Formula & Functional & Remark & Result \\
\hline
a single Ta adatom on Cu(110) under 3% of biaxial tension & RPBE & not checked against measurements; the adatom is metastable, as it's lower once it enters or rearranges the surface & second-lowest directional hopping barrier for surface diffusion 1.693 eV; E$_{a}$ (exchange mechanism, adatom with surface atom) 0.074 eV \\
Sb/InAs(110) (single adatom, bare surface) & r²SCAN+rVV10 & this method missed its lab check on barriers & second-lowest directional hopping barrier for surface diffusion 1.067 eV \\
single Sb atom adsorbed on bare Si(100) in the p(2×2) asymmetric-dimer reconstruction & r²SCAN+rVV10 & this method missed its lab check on barriers; the adatom is metastable, as it's lower once it enters or rearranges the surface; a lower route may have been missed; probably depends on the cell's size & second-lowest directional hopping barrier for surface diffusion 1.026 eV \\